First-principles data

According to r2SCAN+rVV10, CoCp2 adsorbed on bare Cu(111) (non-dissociative adsorption, θ = 1.14 nm⁻²) has a minimum non-bonding separation of adsorbate C from surface Cu of 2.83 angstrom, a largest change in Co-C bond length on adsorption of -0.056 angstrom and a largest change in C-C bond length on adsorption of 0.019 angstrom.